hydroxylated m-HfO₂(1̄11) (2.3 terminal OH nm⁻², 2.3 bridging OH nm⁻²), reaction O-H* + GaMe3 → O-GaMe2* + CH4 (first ligand exchange), computational cell spanning 1.31 nm^2 by r²SCAN+rVV10 -> highest occupied level of the slab (before the step, relative to vacuum) -7.02 eV, lowest unoccupied level of the slab (before the step, relative to vacuum) -2.18 eV
hydroxylated monoclinic ZrO2(-111), with 4.5 bridging OH per nm², reaction O-H* + Zr(MeCp)2Me(OMe) → O-Zr(MeCp)2(OMe)* + CH4 (first ligand exchange), 1.33 nm² cell by r²SCAN+rVV10 -> highest occupied level of the slab (before the step, relative to vacuum) -6.53 eV, lowest unoccupied level of the slab (before the step, relative to vacuum) -2.10 eV, change in the cell's outward dipole (at the transition state, from the surface before the step) 0.51 e Å, Hirshfeld charge of the reacting H atom (at the transition state) 0.03 e
α-cristobalite SiO2(101) with 4.9 single silanols per nm², reaction O-H* + O-SiH3* → (O)2SiH2* + H2 (later ligand exchange; following O-H* + SiH3(NiPr2) → O-SiH3* + HNiPr2; the grafted Si is bonded to one O of the surface), 1.63 nm² cell by r²SCAN+rVV10 -> highest occupied level of the slab (before the step, relative to vacuum) -8.12 eV, lowest unoccupied level of the slab (before the step, relative to vacuum) -1.52 eV, change in the cell's outward dipole (at the transition state, from the surface before the step) -0.14 e Å
Si(100)-(2×1):H with one H per dimer atom, etch step (*Si)2(*SiH)SiI + HI(g) → (*Si)(*SiH)SiI2 + *SiH (HI breaking the Si-Si back bond), lateral cell size: 1.18 nm² by r²SCAN+rVV10 (remark: its k-points omit Γ, so the gap may be too wide) -> highest occupied level of the slab (before the step, relative to vacuum) -5.44 eV, lowest unoccupied level of the slab (before the step, relative to vacuum) -3.76 eV
clean rutile-type GeO₂(110), etch step *Ge + *OH + HBr(g) → *Ge-Br + H2O(g) (HBr turning OH into H2O; once the site has reacted with 1 HBr), lateral cell size: 1.07 nm² by r²SCAN+rVV10 (remark: sensitive to the slab's thickness) -> highest occupied level of the slab (after the step, with any gaseous product gone, relative to vacuum) -8.03 eV, lowest unoccupied level of the slab (after the step, with any gaseous product gone, relative to vacuum) -6.29 eV, change in the cell's outward dipole (after the step, with any gaseous product gone, from the surface before the step) -0.27 e Å
clean bixbyite Y₂O₃(111) surface, etch step *Y + *OH + HCl(g) → *Y-Cl + H2O(g) (HCl turning OH into H2O; once the site has reacted with 1 HCl), lateral cell size: 1.94 nm² by r²SCAN+rVV10 -> highest occupied level of the slab (before the step, relative to vacuum) -5.76 eV, lowest unoccupied level of the slab (before the step, relative to vacuum) -2.25 eV, change in the cell's outward dipole (at the transition state, from the surface before the step) -0.35 e Å
hexagonal La₂O₃(0001) with no adsorbates, etch step CH3F(g) → CH3 (on 1 O) + F (on 3 La), with the surface's La-O formed (CH3F breaking its C-F bond), lateral cell size: 1.20 nm² by r²SCAN+rVV10 -> highest occupied level of the slab (before the step, relative to vacuum) -5.80 eV, lowest unoccupied level of the slab (before the step, relative to vacuum) -1.34 eV, change in the cell's outward dipole (at the transition state, from the surface before the step) 0.31 e Å